Simulation summary

Compound; experiment; Theory; Remark; Result
P6/mmm YCu5(11-21) on P42/mnm TiO2(100); -; r²SCAN+rVV10 with HSE06 band edges; this method failed a lab check: a barrier's change between two metals on one substrate; "Schottky barrier height for electrons 0.472 eV; Schottky barrier height for holes 2.90 eV"
W2C (101) (Pbcn)/ScPtSb (110) (F-43m); -; r²SCAN+rVV10 with HSE06 band edges; this method failed a lab check: a barrier's change between two metals on one substrate; "Schottky barrier height for electrons 0.797 eV; Schottky barrier height for holes -0.0204 eV"
P-31m Ta2N(10-10) on P3121 AlPO4(10-10); -; r²SCAN+rVV10 with HSE06 band edges; this method failed a lab check: a barrier's change between two metals on one substrate; "Schottky barrier height for electrons 0.420 eV; Schottky barrier height for holes 7.42 eV"
V8N (100) (P4_2/mnm)/GeTe (11-20) (R3m); -; r²SCAN+rVV10 with HSE06 band edges; this method failed a lab check: a barrier's change between two metals on one substrate; Schottky barrier height for electrons 0.523 eV
Pt2Si (112) (I4/mmm)/Si3N4 (10-10) (P6_3/m), coincidence cell 2; -; r²SCAN+rVV10 with HSE06 band edges; this method failed a lab check: a barrier's change between two metals on one substrate; "Schottky barrier height for electrons 4.40 eV; Schottky barrier height for holes 1.39 eV"
Ta (110) coating on ZrO2-ended BaZrO3 (001); -; r²SCAN+rVV10 with HSE06 band edges; -; Schottky barrier height for electrons 0.832 eV
amorphous SiO2 on GaN; the interface of GaN with SiO2: conduction band offset = 3.6 eV (SiO2's edge is the higher, plasma oxidation of Si, XPS); r²SCAN with hybrid band edges; "a learned potential made the glass; this method failed a lab check: barrier for electrons"; CBO (SiO2 − GaN) 3.74 eV
Fm-3m Pt(111) on P63mc AlN(10-10), fit 2; Pt on AlN: Schottky barrier for electrons = 0.9 eV (film, 293 K, apparent barrier, ideality factor 5.5, Si-doped n-type, 2 nm GaN cap, forward I-V); r²SCAN+rVV10 with HSE06 band edges; this method failed a lab check: a barrier's change between two metals on one substrate; "Schottky barrier height for electrons 3.47 eV; Schottky barrier height for holes 2.18 eV"